r2SCAN+U predicts that GeVO4 (I41md) (at 300 K) has a κph of 19 W m⁻¹ K⁻¹, a lattice thermal conductivity without isotope scattering of 19 W m⁻¹ K⁻¹, a lattice thermal conductivity κL for 100 nm grains of 11 W m⁻¹ K⁻¹, a thermal diffusivity of the lattice of 6.2 mm²/s, a CV of 3.05 MJ/(m³ K) and a Cv-weighted anharmonic phonon linewidth as % of frequency of 1.5. r²SCAN predicts that K3Ta3O6(BO3)2 (P-62m, no. 189) (300 K) has an a-axis phonon thermal conductivity κph of 1.3 W m⁻¹ K⁻¹, a κL,b of 1.3 W m⁻¹ K⁻¹ and a lattice thermal conductivity κl in the c direction of 4.2 W m⁻¹ K⁻¹. r2SCAN+rVV10 gives Ba4BiSbO (I4mm, no. 107) (300 K) a κph of 1.3 W m⁻¹ K⁻¹, a lattice thermal conductivity without isotope scattering of 1.3 W m⁻¹ K⁻¹, a lattice thermal conductivity κL for 100 nm grains of 1.0 W m⁻¹ K⁻¹, a thermal diffusivity of the lattice of 1.2 mm²/s, a CV of 1.10 MJ/(m³ K) and a Cv-weighted anharmonic phonon linewidth as % of frequency of 3.1. r2SCAN+rVV10 predicts that BaSnOTe (Pnma, no. 62) (600 K) has a κph of 0.58 W m⁻¹ K⁻¹, a lattice thermal conductivity without isotope scattering of 0.58 W m⁻¹ K⁻¹, a lattice thermal conductivity κL for 100 nm grains of 0.53 W m⁻¹ K⁻¹, a thermal diffusivity of the lattice of 0.40 mm²/s, a CV of 1.46 MJ/(m³ K) and a Cv-weighted anharmonic phonon linewidth as % of frequency of 6.6. r2SCAN+rVV10 predicts that AgAl3As2Te2 (P-4m2, no. 115) (300 K) has a κph of 2.8 W m⁻¹ K⁻¹, a lattice thermal conductivity without isotope scattering of 2.8 W m⁻¹ K⁻¹, a lattice thermal conductivity κL for 100 nm grains of 2.1 W m⁻¹ K⁻¹, a thermal diffusivity of the lattice of 2.0 mm²/s, a CV of 1.44 MJ/(m³ K) and a Cv-weighted anharmonic phonon linewidth as % of frequency of 2.0. r²SCAN predicts that Mg2InSbO6 (R3, no. 146) (600 K) has a κph of 5.3 W m⁻¹ K⁻¹, a lattice thermal conductivity without isotope scattering of 5.3 W m⁻¹ K⁻¹, a lattice thermal conductivity κL for 100 nm grains of 3.7 W m⁻¹ K⁻¹, a thermal diffusivity of the lattice of 1.5 mm²/s, a CV of 3.41 MJ/(m³ K) and a Cv-weighted anharmonic phonon linewidth as % of frequency of 2.7. r²SCAN predicts that CaAu2F8 (I422, no. 97) (600 K) has an a-axis phonon thermal conductivity κph of 1.1 W m⁻¹ K⁻¹, a κL,b of 1.1 W m⁻¹ K⁻¹ and a lattice thermal conductivity κl in the c direction of 1.6 W m⁻¹ K⁻¹. r2SCAN+rVV10 predicts that CaLa2Se4 (P2/m, no. 10) (600 K) has an a-axis phonon thermal conductivity κph of 1.5 W m⁻¹ K⁻¹, a κL,b of 1.9 W m⁻¹ K⁻¹ and a lattice thermal conductivity κl in the c direction of 1.1 W m⁻¹ K⁻¹. r²SCAN gives BiIn2SbO8 (Cmmm, no. 65) (300 K) an a-axis phonon thermal conductivity κph of 21 W m⁻¹ K⁻¹, a κL,b of 12 W m⁻¹ K⁻¹ and a lattice thermal conductivity κl in the c direction of 23 W m⁻¹ K⁻¹. r²SCAN gives SrMoN3 (P1, no. 1) (600 K) an a-axis phonon thermal conductivity κph of 3.2 W m⁻¹ K⁻¹, a κL,b of 2.2 W m⁻¹ K⁻¹ and a lattice thermal conductivity κl in the c direction of 2.1 W m⁻¹ K⁻¹. r²SCAN predicts that ZnP2 (Pna21, no. 33) (600 K) has a κph of 9.3 W m⁻¹ K⁻¹, a lattice thermal conductivity without isotope scattering of 9.5 W m⁻¹ K⁻¹, a lattice thermal conductivity κL for 100 nm grains of 3.8 W m⁻¹ K⁻¹, a thermal diffusivity of the lattice of 4.6 mm²/s, a CV of 2.02 MJ/(m³ K) and a Cv-weighted anharmonic phonon linewidth as % of frequency of 1.9. r²SCAN predicts that SrAl2As2O7 (R32, no. 155) (300 K) has an a-axis phonon thermal conductivity κph of 4.9 W m⁻¹ K⁻¹, a κL,b of 4.9 W m⁻¹ K⁻¹ and a lattice thermal conductivity κl in the c direction of 3.5 W m⁻¹ K⁻¹. r²SCAN predicts that HfTiO4 (P2/c) (at 300 K) has a κph of 5.0 W m⁻¹ K⁻¹, a lattice thermal conductivity without isotope scattering of 5.0 W m⁻¹ K⁻¹, a lattice thermal conductivity κL for 100 nm grains of 3.9 W m⁻¹ K⁻¹, a thermal diffusivity of the lattice of 1.7 mm²/s, a CV of 2.92 MJ/(m³ K) and a Cv-weighted anharmonic phonon linewidth as % of frequency of 2.8. r²SCAN predicts that MgZn2P2 (P-3m1, no. 164) (300 K) has an a-axis phonon thermal conductivity κph of 3.8 W m⁻¹ K⁻¹, a κL,b of 3.8 W m⁻¹ K⁻¹ and a lattice thermal conductivity κl in the c direction of 2.6 W m⁻¹ K⁻¹. r2SCAN+rVV10 predicts that HfTiS4 (C2/m) (at 300 K) has an a-axis phonon thermal conductivity κph of 1.9 W m⁻¹ K⁻¹, a κL,b of 6.0 W m⁻¹ K⁻¹ and a lattice thermal conductivity κl in the c direction of 3.6 W m⁻¹ K⁻¹. r2SCAN+U predicts that Mg14CoVO16 (Pmmm) (at 300 K) has an a-axis phonon thermal conductivity κph of 36 W m⁻¹ K⁻¹, a κL,b of 32 W m⁻¹ K⁻¹ and a lattice thermal conductivity κl in the c direction of 31 W m⁻¹ K⁻¹.